DFT results

## bromellite (BeO), fluorine on the oxygen site complexed with boron on the beryllium site, q = 0, point group C1
PBEsol at r2SCAN's lattice results
minimum B-O bond distance at the defect site: 1.474 Å
mean separation of the defect's fluorine atom from 3 neighbouring beryllium atoms: 1.694 Å